Mg on Si's site in diamond cubic Si (space group Fd-3m) (charge -1, spin 1/2, about C3v symmetry, nucleus: Mg with 4 Si at 2.49 to 2.66 Å, part of the defect, 2.66 Å from the atom with the most spin) was studied in DD-PBE0 on HSE06 geometries (remark: the isotropic part lacks core polarization), where its isotropic ²⁵Mg hyperfine coupling a equals 2.14 MHz and its axial ²⁵Mg hyperfine coupling b (A∥ = a + 2b) equals -2.74 MHz.

A vacancy of Mg in MgO (space group Fm-3m) (charge +2, spin 2, about D4h symmetry, nucleus: Mg with 6 O at 2.06 to 2.13 Å, 2.13 Å from the atom with the most spin, mean of 4 alike) was studied in DD-PBE0 on HSE06 geometries (remark: HSE06, which gave the structure, may spread the hole too far; the isotropic part lacks core polarization), where its isotropic ²⁵Mg hyperfine coupling a equals 0.93 MHz and its axial ²⁵Mg hyperfine coupling b (A∥ = a + 2b) equals 0.06 MHz.

Within DD-PBE0 on HSE06 geometries, the complex formed by a magnesium-on-silicon substitution and an oxygen vacancy in alpha-quartz silicon(IV) oxide (charge +1, spin 1/2, about C1 symmetry, nucleus: Mg with 3 O at 1.80 to 1.96 Å, part of the defect, 1.96 Å from the atom with the most spin) (remark: HSE06, which gave the structure, may spread the hole too far; the isotropic part lacks core polarization) is found to have an isotropic ²⁵Mg hyperfine coupling a of 3.46 MHz and an axial ²⁵Mg hyperfine coupling b (A∥ = a + 2b) of -0.31 MHz.

Within DD-PBE0 on HSE06 geometries, Mg on Zn's site next to a vacancy of Zn in wurtzite ZnO (space group P63mc) (charge 0, spin 1, about C1 symmetry, nucleus: Mg with 4 O at 1.89 to 1.98 Å, part of the defect, 3.33 Å from the atom with the most spin) (remark: the isotropic part lacks core polarization) is found to have an isotropic ²⁵Mg hyperfine coupling a of 0.13 MHz and an axial ²⁵Mg hyperfine coupling b (A∥ = a + 2b) of -0.05 MHz.

Within DD-PBE0 on HSE06 geometries, the complex formed by a magnesium-on-zinc substitution and interstitial fluorine in indium gallium zinc oxide (space group P2/m) (Ga and Zn ordered in rows, charge 0, spin 1/2, about C1 symmetry, nucleus: Mg with 1 F at 1.88 Å and 5 O at 1.96 to 2.18 Å, part of the defect, 2.18 Å from the atom with the most spin) (remark: a lower, rearranged state exists; the isotropic part lacks core polarization) is found to have an isotropic ²⁵Mg hyperfine coupling a of 0.89 MHz and an axial ²⁵Mg hyperfine coupling b (A∥ = a + 2b) of -0.41 MHz.

Within HSE06, the complex formed by a magnesium-on-indium substitution and an indium vacancy in bixbyite diindium trioxide (charge 0, spin 1, on the In site with 6 O at a mean 2.18 Å and the In site with 6 O at a mean 2.19 Å, about C1 symmetry, nucleus: Mg with 5 O at 2.00 to 2.16 Å, part of the defect, 2.84 Å from the atom with the most spin) (remark: the isotropic part lacks core polarization) is found to have an isotropic ²⁵Mg hyperfine coupling a of 0.16 MHz and an axial ²⁵Mg hyperfine coupling b (A∥ = a + 2b) of -0.15 MHz.

Within DD-PBE0 on HSE06 geometries, the complex formed by a magnesium-on-gallium substitution and an oxygen vacancy in beta-gallium sesquioxide (charge 0, spin 1/2, on the O site with 3 Ga at a mean 1.91 Å and the Ga site with 6 O at a mean 2.00 Å, about C1 symmetry, nucleus: Mg with 5 O at 1.96 to 2.11 Å, part of the defect, 3.45 Å from the atom with the most spin) (remark: this charge is never the stable one; the isotropic part lacks core polarization) is found to have an isotropic ²⁵Mg hyperfine coupling a of -2.86 MHz and an axial ²⁵Mg hyperfine coupling b (A∥ = a + 2b) of -0.52 MHz.